Computed values

crystal  system  theory  remark  result
amorphous InGaZnO₄ generated with a cooling rate of 270 K/ps  O atom (neighbours Ga at 1.86 Å (which has 4 O), In at 2.25 Å (6 O), In at 2.32 Å (6 O)), quenched sample #5, defects: none, rearranged to lower energy, broadening: 1 eV, energy calibration: measured ZnO peak  LAK with a full core hole on r2SCAN geometries  not checked against measurements; a learned potential made the glass  absolute height of the 1st of 3 peaks in the oxygen K-edge absorption spectrum 1.33 Mb; O K-edge absorption cross section at the 2nd of 3 peaks 0.75 Mb; absolute height of the 3rd of 3 oxygen K-edge absorption peaks 0.60 Mb
amorphous In-Ga-Zn-O (In:Ga:Zn = 2:3:1)  O atom (neighbours Ga at 1.87 Å (which has 4 O), In at 2.25 Å (5 O), In at 2.25 Å (5 O), In at 2.41 Å (6 O)), pristine, quenched model 5, 1 eV broadening, energies calibrated against the measured ZnO peak  r2SCAN with a full core hole  not checked against measurements; a learned potential made the glass  absolute height of the 1st of 4 peaks in the oxygen K-edge absorption spectrum 0.90 Mb; O K-edge absorption cross section at the 2nd of 4 peaks 1.07 Mb; absolute height of the 3rd of 4 oxygen K-edge absorption peaks 0.50 Mb; O K-edge absorption cross section at the 4th of 4 peaks 0.40 Mb
Ga-Zn-O in the amorphous phase (Ga:Zn at. ratio 2:1)  O atom (neighbours Ga at 1.85 Å (which has 4 O), Ga at 1.88 Å (5 O), Ga at 1.93 Å (4 O); 2.61 Å from the defect) at an O vacancy (charge 0; the missing O was bonded to 2 Ga and 1 Zn; nearest metals Ga at 1.4 Å, Zn at 1.7 Å, Ga at 1.8 Å, Zn at 3.3 Å and Ga at 3.5 Å), broadening of 1 eV, energy axis shifted so the ZnO peak matches experiment  r2SCAN with half a core hole  not checked against measurements; a learned potential made the glass  absolute height of the 1st of 4 peaks in the oxygen K-edge absorption spectrum 0.92 Mb; O K-edge absorption cross section at the 2nd of 4 peaks 0.91 Mb; absolute height of the 3rd of 4 oxygen K-edge absorption peaks 0.83 Mb; O K-edge absorption cross section at the 4th of 4 peaks 0.95 Mb